Simulation summary

1. tetragonal Hf2IrSi2 (P4/mbm, no. 127): r2SCAN formation energy -1.04 eV/atom
2. orthorhombic WMoS2Se2 (Pmc21, no. 26): LDA (remark: doubtful: it includes the strain energy of another functional's geometry) formation energy -0.87 eV/atom